Compound, Theory, "ΔrS(298 K, 1 bar) [J/(mol K)]", Zero-point vibrational energy contribution to the heat of reaction [kJ/mol]
reaction of GeCl2(NH2)2 with NH3 to form GeCl(NH2)3 and HCl in the gas phase, ωB97X-D3(BJ), -1.2, -8.7